Calculated properties

Calculations on TaSi2 (P6_222) (C40 structure, uniaxial tension along [0001], all other stress components relaxed) with RPBE (remark: past the first instability in r2SCAN) yield a tensile stress (true) at 17.5% extension of 33.5 GPa, a tensile stress (true) at 20% extension of 33.8 GPa, a tensile stress (true) at 22.5% extension of 33.5 GPa and a tensile stress (true) at 25% extension of 32.4 GPa.
With PBEsol, we obtain for NiSi2 (Fm-3m) (fluorite structure, uniaxial tension along [100], all other stress components relaxed) a tensile stress (true) at 30% extension of 23.3 GPa, a tensile stress (true) at 32.5% extension of 24.5 GPa, a tensile stress (true) at 35% extension of 25.6 GPa and a tensile stress (true) at 37.5% extension of 26.7 GPa.
Calculations on CoAl (Pm-3m) ([221] tensile deformation with full transverse and shear relaxation) with r²SCAN (remark: run without spin, though a magnetic state lies lower at the highest stress) yield a tensile stress (true) at 15% extension of 31.5 GPa.
Calculations on an ordered alloy formed by replacing 1 out of every 8 In atoms with B in InP (F-43m) (neutral In7BP8 supercell, space group F-43m, uniaxial tension along [111], all other stress components relaxed) with r²SCAN yield a tensile stress (true) at 1% extension of 1.19 GPa, a tensile stress (true) at 2.5% extension of 2.89 GPa, a tensile stress (true) at 3.8% extension of 4.20 GPa, a tensile stress (true) at 4.4% extension of 4.76 GPa and a tensile stress (true) at 5% extension of 5.13 GPa.
Calculations on AlN (F-43m) ([111] tensile deformation with full transverse and shear relaxation) with RPBE yield a tensile stress (true) at 1% extension of 3.96 GPa, a tensile stress (true) at 2.5% extension of 9.72 GPa, a tensile stress (true) at 5% extension of 18.6 GPa, a tensile stress (true) at 7.5% extension of 26.3 GPa, a tensile stress (true) at 10% extension of 32.2 GPa and a tensile stress (true) at 12.5% extension of 35.7 GPa.
Calculations on an ordered alloy formed by replacing 1 out of every 16 Ru atoms with Ge in Ru (P6_3/mmc) (neutral Ru15Ge supercell, space group P-6m2, uniaxial tension along [0001], all other stress components relaxed) with PBEsol yield a tensile stress (true) at 12.5% extension of 35.3 GPa and a tensile stress (true) at 15% extension of 34.3 GPa.
Calculations on TiAl (P4/mmm) (L1₀, constrained uniaxial strain normal to (100), lateral strains zero) with PBEsol yield a tensile stress (true) at 1.2% extension of 2.09 GPa, a tensile stress (true) at 3% extension of 5.14 GPa, a tensile stress (true) at 6% extension of 9.78 GPa, a tensile stress (true) at 9% extension of 13.8 GPa, a tensile stress (true) at 12% extension of 17.2 GPa and a tensile stress (true) at 15% extension of 19.9 GPa.
Calculations on TaC (Fm-3m) ([100] tensile deformation with full transverse and shear relaxation) with r²SCAN (remark: past the first instability in r2SCAN) yield a tensile stress (true) at 5% extension of 26.8 GPa.
With RPBE, we obtain for an ordered alloy with Ir on 1 of 16 Mo sites in Mo (Im-3m) (neutral Mo15Ir cell of symmetry Pm-3m, in tension along [100], other stresses relaxed) a tensile stress (true) at 1% extension of 3.14 GPa, a tensile stress (true) at 2.5% extension of 7.50 GPa, a tensile stress (true) at 5% extension of 13.7 GPa, a tensile stress (true) at 7.5% extension of 18.2 GPa, a tensile stress (true) at 10% extension of 20.9 GPa and a tensile stress (true) at 11.2% extension of 21.4 GPa.
Calculations on TaAl3 (I4/mmm) (D0₂₂ structure, uniaxial strain (not stress) normal to (110), lateral lattice constrained) with r²SCAN yield a tensile stress (true) at 18% extension of 27.2 GPa, a tensile stress (true) at 21% extension of 27.6 GPa, a tensile stress (true) at 24% extension of 27.2 GPa and a tensile stress (true) at 27% extension of 26.4 GPa.
With r²SCAN, we obtain for VC (Fm-3m) ([100] tensile deformation with full transverse and shear relaxation) (remark: past the first instability in r2SCAN) a tensile stress (true) at 5% extension of 23.1 GPa, a tensile stress (true) at 7.5% extension of 30.2 GPa, a tensile stress (true) at 10% extension of 35.0 GPa, a tensile stress (true) at 12.5% extension of 37.9 GPa, a tensile stress (true) at 15% extension of 39.3 GPa and a tensile stress (true) at 17.5% extension of 39.6 GPa.
Calculations on CuBe (Pm-3m) (in tension along [110], other stresses relaxed) with r²SCAN yield a tensile stress (true) at 1% extension of 2.24 GPa, a tensile stress (true) at 2.5% extension of 5.34 GPa and a tensile stress (true) at 5% extension of 10.6 GPa.